the reaction WO2I* → WO2* + I* on Si-terminated tetragonal WSi2(112) by rev-vdW-DF2 (remark: this method missed its lab check) → intrinsic activation energy of the surface step, from the adsorbed reactant 0.16 eV
the reaction Ru(C2H5)Cp(CO)2* → Ru(C2H4)Cp(CO)2* + H* on Ru(0001) precovered with 10.1 O per nm², 1.59 nm² cell by RPBE//rev-vdW-DF2 (remark: the reactant is unbound in this method, so this means little; the top lies below the separated reactants or products) → intrinsic activation energy of the surface step, from the adsorbed reactant -0.84 eV
SiH3SiHSiH3* dissociation to SiH3SiH* and SiH3* on the silicon-terminated (021) surface of C49-phase TiSi2 (a < c < b setting) by RPBE//rev-vdW-DF2 (remark: the saddle has no imaginary mode on a rigid slab) → intrinsic activation energy of the surface step, from the adsorbed reactant 0.42 eV
reaction Mo((CH3)3CN)2(N(CH3)2)2* → Mo((CH3)3CN)(N(CH3)2)2* + (CH3)3CN* on Mo(110) precovered with 4.6 NH per nm², 1.75 nm² cell by optB88-vdW//rev-vdW-DF2 (remark: the same calculation in rev-vdW-DF2 missed its lab check on clean surfaces' barriers) → intrinsic activation energy of the surface step, from the adsorbed reactant 0.59 eV, transition-state energy relative to the gas-phase reactant -2.99 eV, ETS(covered) − ETS(clean), both relative to the gas phase 1.25 eV
the reaction CNH* → CN* + H* on N-terminated ε-TaN(10-11) by optB88-vdW//rev-vdW-DF2 (remark: the same calculation in rev-vdW-DF2 missed its lab check; a much lower path may exist) → intrinsic activation energy of the surface step, from the adsorbed reactant 1.12 eV
Rh(CH2CHCH2)3* fragmentation step giving Rh(CH2CHCH2)2* + CH2CHCH2* on an Rh(111) slab by RPBE//rev-vdW-DF2 (remark: it probably has a faster way to split; the saddle is mainly another motion than the bond's breaking; the reactant is unbound in this method, so this means little) → intrinsic activation energy of the surface step, from the adsorbed reactant 0.64 eV
dissociation of adsorbed CH3CH into adsorbed CH3C and H on Cu(111) by rev-vdW-DF2 (remark: this method missed its lab check) → intrinsic activation energy of the surface step, from the adsorbed reactant 0.75 eV
dissociation of adsorbed CH3CH2CHC into adsorbed CH3CHCHC and H on W(110) by r2SCAN+rVV10//rev-vdW-DF2 (remark: the same calculation in rev-vdW-DF2 missed its lab check) → intrinsic activation energy of the surface step, from the adsorbed reactant 0.30 eV
the reaction CN* → C* + N* on Ir(111) by RPBE//rev-vdW-DF2 → intrinsic activation energy of the surface step, from the adsorbed reactant 1.68 eV
the reaction C2H6* → 2 CH3* on Al-terminated θ-CuAl2(001) by rev-vdW-DF2 (remark: this method missed its lab check) → intrinsic activation energy of the surface step, from the adsorbed reactant 2.76 eV, transition-state energy relative to the gas-phase reactant 2.55 eV
the reaction AlH2I* → AlHI* + H* on Al/Rh-terminated RhAl(110) by RPBE//rev-vdW-DF2 (remark: a bond is so stretched that an adsorbate may be little more than its pieces) → intrinsic activation energy of the surface step, from the adsorbed reactant 0.02 eV
reaction SiCH3* → CH3* + Si* on Si-terminated hexagonal MoSi2(10-11) by optB88-vdW//rev-vdW-DF2 (remark: the same calculation in rev-vdW-DF2 missed its lab check) → intrinsic activation energy of the surface step, from the adsorbed reactant 1.49 eV